DFT results

| formula | symmetry | system | theory | remark | result |
|---|---|---|---|---|---|
| polar orthorhombic (Pca21) Hf0.5Zr0.5O2 with Ca on 3.12% of the cation sites and compensating vacancies on 1.56% of the O sites | - | uniform switching with polar-spacer interchange, (111) film, ε_biax = -2%, one quasirandom Zr16Hf15CaO63 cell | DFT-LDA | not checked against measurements | switching barrier 45.8 meV per formula unit; energy of the reversed state relative to the start, with the dopants left in place 29.4 meV per formula unit; spontaneous polarization (half the charge switched along c) 54.2 μC/cm² |
| α-Al2O3 | - | (N_O + N_O) complex, charge +1, spin 1/2, about C1 symmetry, nucleus: O with 4 Al at 1.83 to 2.03 Å, 2.87 Å from the atom with the most spin | r2SCAN on HSE06 geometries | - | quadrupole coupling eQVzz/h of ¹⁷O 2.18 MHz; net spin on the atom (in its Voronoi cell) 0.018 electrons |
| InAl7N8 | Cm | Ti_In defect, chemically ordered alloy, elemental reservoirs (Δμi = 0 for all species) | rev-vdW-DF2 with HSE06 band edges | not checked against measurements | formation energy with Fermi level in mid gap -3.80 eV; most stable charge with Fermi level in mid gap 1 e |
| bare C54-TiSi2(001) | - | reaction MoO2Cl2 → MoO2Cl* + Cl* at a full inhibitor layer of 3-hexyne (bound by hexyne → C6H9* + H*; 2.6 per nm²), less one molecule per cell,, 1.57 nm² cell, gas at 10 Pa | transition-state theory on rev-vdW-DF2//r2SCAN+rVV10 | not checked against measurements; the slab has a lower form; with estimated vibrations | log10 of the reverse rate constant in s⁻¹ (400 °C) 11.2 |
| Pd5Al3 | Pbam | r2SCAN-optimized geometry with lattice parameters c < a < b | LAK | - | mean Fermi velocity 5.30 ×10⁵ m/s |
| Ca6Cu2Sn7 | C2/m | r2SCAN-relaxed structure, b < c < a | r2SCAN + spin-orbit coupling + Boltzmann transport with a constant mean free path | the same calculation in r2SCAN missed its lab check; so anisotropic that a polycrystal's value can lie far from the mean | ordinary weak-field Hall coefficient at 295 K (negative if electron-like) (averaged over directions) 10.9 ×10⁻¹⁰ m³/C |
| gaseous TiCl2Br2 | - | name: dibromodichlorotitanium | ωB97M-V//ωB97X-D3(BJ) | - | Ti 3d share of the extra electron's orbital in the relaxed anion 72 %; Br 4p share of the extra electron's orbital in the relaxed anion 11 %; Cl 3p share of the extra electron's orbital in the relaxed anion 8 %; share of the extra electron's orbital in the relaxed anion that lies outside the free atoms' occupied shells 8 %; root-mean-square radius of the extra electron's orbital in the relaxed anion 1.4 Å |
| non-crystalline In-Zn oxide of metal composition In:Zn = 5:1 | - | O atom (bonded to 4 In; 3.57 Å from the defect) at interstitial H (charge -1; as H on metal; nearest metals In at 1.9 Å, In at 2.3 Å, Zn at 2.6 Å, Zn at 2.9 Å and In at 3.2 Å) | r2SCAN meta-GGA | not checked against measurements; a learned potential made the glass; usually not the lowest form at this charge; without the cell's charged background, about 0.2 eV higher per unit of positive charge; with the core hole its sign may differ | initial-state O 1s binding-energy shift (relative to its element's mean in the defect-free film) 0.18 eV; initial-state O 1s binding-energy shift (relative to the same atom without the defect) -0.20 eV |